Simulation summary

Crystal  Symmetry  System  Theory  Remark  Result
rhombohedral ZrSnH₄  R3̄m, #166  -  GGA-PBE  -  density 6.092 g/cm³; mean distance to the nearest neighbour 2.095 Å; lattice constant a 3.642 Å; lattice constant c 15.23 Å; mean distance from the Sn site to its 8 nearest neighbours 2.344 Å
PbBiInTe4  I-4m2  -  AM05  doubtful  density of states within about 0.2 eV of the Fermi level 0.300 states/eV per atom
GaAl4As5  Cm  -  GGA-PBEsol  -  volume 22.9 Å³/atom
WMo2Si6  C222  -  r²SCAN  -  volume 13.3 Å³/atom
monoclinic LuScSi₂O₇  C2, #5  +0.8% (010) biaxial strain  GGA-PBEsol  -  lattice constant a 6.648 Å; lattice constant b 8.543 Å; lattice constant c 4.740 Å; density 4.897 g/cm³; mean distance to the nearest neighbour 1.729 Å; shortest distance from Si to its first shell of neighbours 1.637 Å
Co3Ag  Pmmm  -1.5% biaxial strain in the (001) plane  r²SCAN  -  density of states within about 0.2 eV of the Fermi level 0.948 states/eV per atom; mean Fermi velocity 3.250 10⁵ m/s; spin polarisation near the Fermi level -71.84 %; largest spin moment on one atom 1.895 μB
orthorhombic Ba₄PbZr₅O₁₅  Cmmm, #65  -  r2SCAN+rVV10  -  computed band gap 3.83 eV
trigonal MgCdZnO₃  P3m1, #156  -  PBE+D3  -  lowest optical phonon at the zone centre (negative if imaginary) 49.24 cm⁻¹
tetragonal ordered HfSn₀.₅Si₀.₅O₄  I4̄m2, #119  -1% (001) biaxial strain  r²SCAN  -  lattice constant a 6.612 Å; lattice constant c 6.420 Å; density 7.476 g/cm³; mean distance to the nearest neighbour 1.827 Å; shortest distance from Sn to its first shell of neighbours 1.908 Å; longest distance from Sn to its first shell of neighbours 1.908 Å
ordered ZrSe₁.₅Te₀.₅  -  nanosheet  GGA-PBE  -  mean distance to the nearest neighbour 2.723 Å; height between the outermost atoms 3.604 Å; lattice constant a 3.755 Å; lattice constant b 6.509 Å; mean distance from the Zr site to its 6 nearest neighbours 2.779 Å
monoclinic MgZn₂Te₃  Cm, #8  uniaxially strained by +1% along [100]  r²SCAN  -  energy relative to the unstrained cell 0.513 meV/atom; uniaxial stress, positive in tension 0.541 GPa
hexagonal YSi₂  -  -  LDA  -  density of states within about 0.2 eV of the Fermi level 0.603 states/eV per atom
orthorhombic ordered Hf₀.₅Zr₀.₅S₂  Pmmn, #59  -  HSE06@PBE  -  computed band gap 1.73 eV
YLuSi2O7  C2/m  -  WC  doubtful  hole mass (harmonic mean over directions) 2.774 m_e
orthorhombic FeCo₃PtNi₃  Pmm2, #25  -  GGA-PBE  -  density of states within about 0.2 eV of the Fermi level 0.992 states/eV per atom; spin polarisation near the Fermi level -66.42 %; largest spin moment on one atom 2.552 μB
α′-CoFe  -  -  GGA-PBE  without LO-TO splitting  top optical phonon 239 cm-1
orthorhombic FePtPdNi  Cmmm, #65  -  PET-OMat-S (machine-learned potential)  -  volume 13.6 Å³/atom
SnPtS₄  -  nanosheet  GGA-PBE  -  ionization energy 6.14 eV
ScInN2  R-3m  +1.5% uniaxial strain along [0001]  PET-MAD-S 1.6 (machine-learned potential)  -  volume 12.0 Å³/atom
HfVS₃Se  -  nanosheet  GGA-PBEsol  doubtful  energy of formation -1.18 eV/atom
orthorhombic Zr₂MoRu₃Si₃  Amm2, #38  -  revTPSS  doubtful: it includes the strain energy of another functional's geometry  energy of formation -0.82 eV/atom
tetragonal GeVCSn  P4̄m2, #115  cell parameters taken from GeSiCSn  GGA-PBE  -  mean distance to the nearest neighbour 2.210 Å; mean distance from the V site to its 2 nearest neighbours 1.967 Å
FeCoB  Cm  +0.8% uniaxial strain along [010]  GGA-PBEsol  -  longest distance from B to its first shell of neighbours 2.142 Å; mean transverse strain -0.233 %
trigonal ordered In₂.₅Ga₀.₅N₂As  P31m, #157  -  r²SCAN  -  lowest optical phonon at the zone centre (negative if imaginary) 60.78 cm⁻¹
BaSrZr2O6  Pmm2  -  GGA-PBE  -  shear modulus (Hill average) 79.97 GPa; Young's modulus (Hill average) 201.9 GPa; Poisson's ratio (Hill average) 0.262; longitudinal speed of sound in a polycrystal 6.650 km/s; transverse speed of sound in a polycrystal 3.775 km/s
tetragonal SmB₅P  P4mm, #99  uniaxially strained by +3.6% along [001]  SevenNet-0 (machine-learned potential)  -  energy relative to the unstrained cell 1.802 meV/atom; uniaxial stress, positive in tension 1.809 GPa
tetragonal Si₂CGe  I4̄2d, #122  -  PBE0@PBE  -  computed band gap 1.66 eV
orthorhombic ordered LiGdSi₀.₅Ge₀.₅  Pmmn, #59  -  PBE+U  -  volume 20.5 Å³/atom
trigonal Ti₃CN₂  P3̄m1, #164  -  PET-OMAD-S (machine-learned potential)  -  bulk modulus 264 GPa
HfSnS2Se2  -  sheet, +3% uniaxial strain in its plane, at right angles to a shortest lattice vector  HSE  doubtful  ionization energy 6.24 eV
orthorhombic PtNiSi₂  Pmc2₁, #26  -  RPBE  -  density of states at the Fermi level 0.240 states/eV per atom
tetragonal Rb₂PdCl₄  P4/mmm, #123  +2.4% (001) biaxial strain  GGA-PBE  -  volume 35.2 Å³/atom